Simulation summary

| Compound | Space group | Case | Functional | Result |
|---|---|---|---|---|
| Co2Be | I4/mcm | (001) surface | r²SCAN | surface energy 2.83 J/m2 |
| Sr3Sc2O5Se | P4/mmm | - | r²SCAN | net magnetic moment μ 0.00 μ_B/atom |
| MgV4O5 (magnesium vanadium oxide) | C2/m, monoclinic | - | r2SCAN+U | bulk modulus B 139 GPa |
| BiScIrO6 (bismuth scandium iridium oxide) | P21/c, monoclinic | - | r2SCAN+rVV10 | ΔHf -1.79 eV/atom |